Simulation summary

We ran r2SCAN on FeMnO3 (space group P21/m) and found that its shortest center-to-vertex distance in the O coordination polyhedron is 1.879 Å and its maximum first-shell O–neighbour separation r_max is 2.298 Å.

We ran r2SCAN on Bi3SbO2S4 (space group Cm, monoclinic) and found that its shortest center-to-vertex distance in the O coordination polyhedron is 2.155 Å and its maximum first-shell O–neighbour separation r_max is 2.232 Å.

We ran HSE06 on wolframite InTaO4 (space group P2/c) and found that its shortest center-to-vertex distance in the O coordination polyhedron is 1.890 Å and its maximum first-shell O–neighbour separation r_max is 2.131 Å.

When KLiZnO2 (space group C2/m, monoclinic) is calculated with r2SCAN, the shortest center-to-vertex distance in the O coordination polyhedron is 1.916 Å and the maximum first-shell O–neighbour separation r_max is 2.119 Å.

We ran r²SCAN+D3(BJ) on C2H2N4O12 (space group P21/c, monoclinic) and found that its shortest center-to-vertex distance in the O coordination polyhedron is 1.189 Å and its maximum first-shell O–neighbour separation r_max is 1.474 Å.